First-principles data

HSE06-D3(BJ)//r2SCAN+rVV10 gives the reaction N-H* + HfCl4 → N-HfCl3* + HCl (first ligand exchange) on Si(100)-(2×1) with each dimer carrying NH2 on one atom and H on the other, NH2 always on the same side of the row (in-plane supercell area 1.18 nm²) (remark: r2SCAN+rVV10 missed its lab check on barriers; a higher saddle may lie on the way) an energy barrier measured from the adsorbed state of 1.13 eV, an E_TS relative to separated reactants of -0.86 eV, a reverse barrier from an intermediate of 0.54 eV and an overall kinetic barrier for reaction and desorption (largest cumulative climb between any state and a later one) of 2.27 eV.
rev-vdW-DF2//r2SCAN+rVV10 predicts that the etch step *OH + *OH → *O + H2O(g) (H2O forming from OH and a neighbouring OH; once the site has reacted with 2 HBr) on clean tetragonal SrTiO3(001) with TiO2 as the outermost layer (1.21 nm² slab cell) (remark: not checked against measurements; the initial surface may have a lower form) has an E_act of 0.81 eV and a barrier for the reverse step, starting from the adsorbed products of 0.13 eV.
HSE06-D3(BJ)//r2SCAN+rVV10 gives the reaction C2H2(g) → C2H2* (addition to dangling bonds; one C atom bonds to the bare site) at a bare Si atom on otherwise H-saturated 4H-SiC(0001) (adjacent Si-H group, surface supercell of 0.98 nm²) (remark: r2SCAN+rVV10 missed its lab check on barriers) an energy barrier measured from the adsorbed state of 0.06 eV, an E_TS relative to separated reactants of -0.15 eV, a backward reaction barrier of 1.29 eV and an energetic span δE, max(E_j − E_i) with state j after state i of 0.06 eV.
rev-vdW-DF2//r2SCAN+rVV10 predicts that the reaction O-H* + MoO2Br2 → O-MoOBr2(OH)* on amorphous Al2O3 with 7.2 OH per nm² (1.11 nm² cell) (remark: r2SCAN+rVV10 missed its lab check on barriers; includes a surface proton's move; one patch of a glass that a learned potential made; the slab has a lower form) has a reaction barrier from the adsorbed state of 0.88 eV.